Computed values

## C10H12AgN5O3 [C2/c]
r2SCAN+rVV10 results
hole effective mass mh* at 2° from the (001) normal: 5.0 m0
m*h,b: 11 m0
valence-band hole effective mass at an angle of 2° to a: 14 m0

## Al2CuO4 [Fd-3m, #227]
r2SCAN results
⟨q_Bader⟩(Cu): 1.21 e
⟨q_Bader⟩(Al): 2.58 e
⟨q_Bader⟩(O): -1.60 e